DFT results

According to vdW-DF-cx, TiPdAu [I4mm, no. 107] (-1.5% biaxial strain parallel to (110)) has a lowest optical-branch frequency at the BZ center (negative for an imaginary mode) of 131.3 cm-1. At the DFT (r2SCAN) level, Zr$_{2}$HgN [Cmcm, no. 63] (using the Zr$_{2}$ZnN cell parameters) shows a lowest optical-branch frequency at the BZ center (negative for an imaginary mode) of 54.07 cm-1. According to DFT (PBEsol), TiTaCr4 [F-43m] (+2% biaxial strain in the (110) plane, other dimensions held) has a lowest optical-branch frequency at the BZ center (negative for an imaginary mode) of 163.6 cm-1. According to hybrid DFT (HSE06), Sr3CaSe8 [P2] (+1.6% uniaxial strain along [001]) has a lowest optical-branch frequency at the BZ center (negative for an imaginary mode) of 52.48 cm-1. According to PET-MAD-S 1.6 (machine-learned potential), ZnO [P3m1, no. 156] has a lowest optical-branch frequency at the BZ center (negative for an imaginary mode) of 57.15 cm-1. According to MACE-MPA-0 (machine-learned potential), Au3Li [Pm-3m] (on the lattice of Au3Cu) has a lowest optical-branch frequency at the BZ center (negative for an imaginary mode) of 77.16 cm-1. At the r2SCAN+D3(BJ) level, ZrPt$_{2}$S$_{6}$ [C2/m, no. 12] shows a lowest optical-branch frequency at the BZ center (negative for an imaginary mode) of -42.04 cm-1. At the HSE06+D3(BJ) level, SiSTe [R$\bar{3}$m, no. 166] shows a lowest optical-branch frequency at the BZ center (negative for an imaginary mode) of 30.63 cm-1. At the DFT (PBEsol) level, Mg$_{3}$Te$_{2}$S [Cc, no. 9] shows a lowest optical-branch frequency at the BZ center (negative for an imaginary mode) of 41.55 cm-1, a relative permittivity ε$_{r}$ (electronic contribution, averaged over directions) of 5.304 and a mean long-wavelength refractive index of 2.303. According to hybrid DFT (HSE06), CaCu$_{4}$Cd [F$\bar{4}$3m, no. 216] (using the CaCu$_{4}$In cell parameters) has a lowest optical-branch frequency at the BZ center (negative for an imaginary mode) of 90.98 cm-1. According to MACE-MPA-0 (machine-learned potential), ScMo$_{5}$ [C2/m, no. 12] (P = 3 GPa) has a lowest optical-branch frequency at the BZ center (negative for an imaginary mode) of 126.2 cm-1. At the PET-OMat-S (machine-learned potential) level, B8 AlP shows a lowest optical-branch frequency at the BZ center (negative for an imaginary mode) of 165.1 cm-1. According to DFT (r2SCAN), CaMg$_{2}$P$_{2}$O$_{8}$ [P$\bar{3}$, no. 147] has a lowest optical-branch frequency at the BZ center (negative for an imaginary mode) of 93.42 cm-1, a κ$_{l}$,avg (300 K) of 3.236 W/(m·K), a κ$_{ph}$(300 K) perpendicular to the c axis of 3.320 W/(m·K), a lattice thermal conductivity parallel to c (300 K) of 3.069 W/(m·K) and a directionally averaged lattice thermal conductivity at 300 K without isotope scattering of 3.246 W/(m·K). At the DFT (PBEsol) level, Ag$_{2}$ZnSiSTe$_{3}$ [Cm, no. 8] shows a lowest optical-branch frequency at the BZ center (negative for an imaginary mode) of 34.89 cm-1. At the rigid-ion Morse (force field) level, ilmenite-type CaSnO$_{3}$ (-2% [11$\bar{2}$0] uniaxial strain) shows a lowest optical-branch frequency at the BZ center (negative for an imaginary mode) of 176.1 cm-1. According to MACE-MPA-0 (machine-learned potential), Sn2Ge3C [P3m1] (+1.2% biaxial strain in the (10-10) plane) has a lowest optical-branch frequency at the BZ center (negative for an imaginary mode) of 42.93 cm-1. At the PET-OMat-S (machine-learned potential) level, Ti$_{3}$Mn$_{2}$Fe [P4/mmm, no. 123] shows a lowest optical-branch frequency at the BZ center (negative for an imaginary mode) of 106.4 cm-1. At the DFT (PBEsol) level, Cd4SSeTe2 [R3m, rhombohedral] shows a lowest optical-branch frequency at the BZ center (negative for an imaginary mode) of 23.45 cm-1. At the PET-OMat-S (machine-learned potential) level, Sc2S [P4/nmm] (+1.5% biaxial strain in the (100) plane, other dimensions held) shows a lowest optical-branch frequency at the BZ center (negative for an imaginary mode) of 88.24 cm-1. According to DFT (PBEsol), Rb$_{2}$NiBr$_{5}$ [I4mm, no. 107] (using the Cs$_{2}$NiBr$_{5}$ cell parameters) has a lowest optical-branch frequency at the BZ center (negative for an imaginary mode) of 25.83 cm-1. According to DFT (PBEsol), CsInBr$_{3}$ [Imm2, no. 44] (-1.5% biaxial strain parallel to (001)) has a lowest optical-branch frequency at the BZ center (negative for an imaginary mode) of 22.86 cm-1, a relative permittivity ε$_{r}$ (electronic contribution, averaged over directions) of 3.137 and a mean long-wavelength refractive index of 1.771. At the hybrid DFT (HSE06) level, Ti$_{3}$Fe$_{2}$Zn [P4/mmm, no. 123] (P = 5 GPa) shows a lowest optical-branch frequency at the BZ center (negative for an imaginary mode) of 123.9 cm-1. According to HSEsol, Ti [P6/mmm] has a lowest optical-branch frequency at the BZ center (negative for an imaginary mode) of 135.6 cm-1. At the SG4 level, GaAl$_{5}$N$_{5}$Sb [R3, no. 146] shows a lowest optical-branch frequency at the BZ center (negative for an imaginary mode) of 112.7 cm-1.